DFT results

According to DFT-PBEsol, a (010) slab of WAs₂ [Cmc2₁] (film thickness 17.6 Å) has a surface energy of 1.23 J/m2.
According to HSEsol, 3R-LiTiS₂ has a density of states within about 0.4 eV of the Fermi level of 0.427 states/eV per atom.
At the AM05 level, a (101) surface slab of Hf₃Zn₂In (~12 Å slab cut parallel to {301} of the tetragonal parent structure, with Ag occupying the outermost Zn sites) shows a density of states within about 0.2 eV of the Fermi level of 0.930 states/eV per atom.
At the DFT-HSE06 level, BaGeN₂ [I-42d] shows a theoretical band gap of 3.73 eV.